- Ir(111) on ZrC(001) (rock salt structure): r2SCAN+rVV10 spacing 2.22 Å
- Pd(001) on a TiO2-terminated SrTiO3(001) substrate: r2SCAN+rVV10 spacing 2.15 Å
- NiAl(110) on a rutile-structured TiO2(110) substrate: r2SCAN+rVV10 spacing 1.47 Å
- TiAl(101) on an YAlO3(100) substrate: r2SCAN+rVV10 spacing 1.71 Å
- NiAl(110) on CaF2(111) (fluorite structure): r2SCAN+rVV10 spacing 2.26 Å
- Ag(001) on a LiYF4(101) substrate: r2SCAN+rVV10 spacing 2.18 Å
- Al(111) on a MoN(10−11) substrate: r2SCAN+rVV10 spacing 1.79 Å
- Fe(110) on a LaScO3(010) substrate: r2SCAN+rVV10 spacing 1.67 Å
- Ir(111) on Zr-ended SrZrO3(101) (orthorhombic perovskite structure): r2SCAN+rVV10 spacing 2.15 Å
- NiAl(110) on a BaO(001) substrate: r2SCAN+rVV10 spacing 2.52 Å
- Al3Sc(111) on RuO2(101) (rutile structure): r2SCAN+rVV10 spacing 1.03 Å
- Mo(110) on a Ta3N5(011) substrate: r2SCAN+rVV10 spacing 1.14 Å